Calculated properties

Formula	Space group	System	Theory	Remark	Result
Zr2AuAl2	C2/m	-	GGA-PBEsol	-	incompressibility 127 GPa
Ta4Mo	R-3m	-	PET-MAD-S 1.6 (machine-learned potential)	without LO-TO splitting	highest phonon wavenumber at q = 0 (without LO–TO splitting) 183 cm-1
BaSeS	Cmcm	two-dimensional structure, number of layers: 3	optB86b-vdW	-	ionization potential 4.68 eV
Sc5BiTe4	Immm	(010) slab, 5.8 Å slab	r²SCAN	-	theoretical band gap 0.00 eV
UPdSb2	P4/nmm	neutral Pd vacancy, 32-atom cell, from the pure elements	r²SCAN	doubtful: it includes the strain energy of another functional's geometry	E_f -0.78 eV
Ba3Zn2P4	C2/m	-	GGA-PBEsol	-	lattice parameter a 16.35 angstrom; b lattice parameter 4.312 angstrom; c-axis lattice parameter 6.941 angstrom; volumetric mass density 4.942 g/cm3; average nearest-neighbor distance ⟨d_NN⟩ 2.654 angstrom; β angle of the conventional unit cell 113.7 degrees
Ru3Ag2Cu2	P-1	-	SevenNet-l3i5 (machine-learned potential)	-	cell volume per atom 14.9 Å³/atom
MgCd2STe2	Cm	(010) slab, 8.8 Å slab	r²SCAN	-	CBM depth below vacuum 3.61 eV
InAu2Sb	Pmmn	-	MACE-MPA-0 (machine-learned potential)	-	cell volume per atom 23.8 Å³/atom
HfZr2N	C2/m	-	GGA-PBEsol	-	cell volume per atom 17.6 Å³/atom
VPt8	-	(110) film, about 12 Å thick	HSE	-	theoretical band gap 0.00 eV
RbLiPbCl6	P312	(11-20) slab, 6.6 Å slab	HSEsol	-	theoretical band gap 3.06 eV
Sc2Ni6Si	P-3m1	-	GGA-PBEsol	-	minimum optical phonon frequency ω_min at the Γ point (imaginary modes negative) 125.0 cm-1
YSc2GaN4	Pm	neutral N vacancy (next to 1 Ga, 1 Sc and 2 Y), pure-element reservoirs, 32-atom supercell	r²SCAN	-	E_f 3.59 eV
CdMn2Br6	P-31m	two-dimensional structure, 1 monolayer	HSE	-	largest local spin magnetic moment μ_spin 4.566 μB
Ba2Sr2SeTe3	Cmmm	-	GGA-PBEsol	doubtful	electron band mass 0.36 m_0
Ag2PdSn	P-6m2	-	HSE	-	density of electronic states g(E) within roughly 0.2 eV on either side of the Fermi level 0.390 states/eV per atom; Fermi velocity averaged over the Fermi surface 7.948 10⁵ m/s
Y6P5As	C2/m	neutral P vacancy (site 1 of 3), 36-atom cell	r²SCAN	-	avg. 1NN radial relaxation around the defect (+ outward, − inward) 0.068 angstrom; maximum host-atom displacement 0.079 angstrom
ZrPtGe	P63mc	Al substituting for Ge, 1 in 12	GGA-PBEsol	-	substitution energy -0.21 eV
TiTaGe	P31m	-	r2SCAN+SOC	-	density of electronic states g(E) within roughly 0.4 eV on either side of the Fermi level 0.730 states/eV per atom
Al3GaNPAs2	Cm	-	HSE	-	cell volume per atom 18.4 Å³/atom
Mg3Sn2ZnO6	Pm	Se-on-O substitution (next to 1 Mg and 3 Sn), 1 of 24 replaced	HSE06+D3(BJ)	-	theoretical largest energy gap near the Fermi level 1.905 eV; theoretical energy gap between occupied and unoccupied states 1.905 eV
rock-salt ScSe	-	-	MS-PBEl	-	density of electronic states g(E) within roughly 0.4 eV on either side of the Fermi level 0.609 states/eV per atom
ZrSe2Br2	P-1	-	SCAN+rVV10	doubtful: it includes the strain energy of another functional's geometry	E_f -1.39 eV per atom